DFT results

Crystal	Symmetry	Case	Method	E_vac − EF [eV]
Cu	-	(001) film, about 11 Å thick	optB86b-vdW	4.66
(10-10) Zr₂NbN₃ surface	P-3m1	thickness t = 8.3 Å	PBEsol	3.76
TaNbN2	P-6m2	(11-20) surface, 5.9 Å film	PBE	4.20
(100) Ta₃Ga₂ surface	P4/mbm	thickness t = 3.4 Å	PBEsol	4.50